formula  case  theory  remark  fraction of the surface covered by the molecules' van der Waals spheres  diameter of the widest opening [Å]  mean height of the molecules' top atoms above the surface [Å]
clean W(110)  inhibitor layer of 1-hexyne (bound by BuCCH → C6H9* + ½ H2), inhibitor coverage 0.7 nm⁻² (molecules), 1.48 nm² cell  r2SCAN+rVV10  -  0.24  8.9  5.1
pristine amorphous HfO₂  inhibitor layer of aniline (bound by aniline → C6H6N* + H*), inhibitor coverage 0.8 nm⁻² (molecules), 1.19 nm² cell  r2SCAN+rVV10  one patch of a glass that a learned potential made  0.28  8.8  4.2
clean Ru(0001)  inhibitor layer of butyl(dimethylamino)dimethylsilane (bound by SiMe2(nBu)(NMe2) → SiC8H20N* + ½ H2), inhibitor coverage 0.6 nm⁻² (molecules), 1.57 nm² cell  r2SCAN+rVV10  -  0.37  7.8  5.4
amorphous Al2O3 with 7.2 OH per nm²  inhibitor layer of iodoethane (bound by EtI + H* → C2H5* + HI), 1.11 nm² cell, 0.9 molecules per nm²  r2SCAN+rVV10  one patch of a glass that a learned potential made; the slab has a lower form  0.16  9.8  1.9
amorphous SiO₂ with 4.1 OH/nm²  inhibitor layer of dichlorodimethylsilane (bound by SiMe2Cl2 + H* → SiC2H6Cl* + HCl), inhibitor coverage 0.7 nm⁻² (molecules), 1.45 nm² cell  r2SCAN+rVV10  one patch of a glass that a learned potential made; the slab has a lower form; this layer may not form  0.20  10.1  2.9
clean (100) surface of TiN  inhibitor layer of ethanethiol (bound by EtSH → C2H5S* + ½ H2), inhibitor coverage 0.6 nm⁻² (molecules), 1.78 nm² cell  r2SCAN+rVV10  -  0.13  12.5  4.1
bare Mo(110)  inhibitor layer of hexamethyldisilazane (bound by SiMe3(NHSiMe3) → SiC3H10N* + SiC3H9*), 1.54 nm² cell, 0.7 molecules per nm²  r2SCAN+rVV10  -  0.42  6.3  5.2
amorphous Si3N4 with 4.3 NH2 and 4.3 NH per nm²  inhibitor layer of benzaldehyde (bound by benzaldehyde + H* → C7H7O*), 1.16 nm² cell, 0.9 molecules per nm²  r2SCAN+rVV10  one patch of a glass that a learned potential made; the slab has a lower form; this layer may not form  0.32  7.4  3.8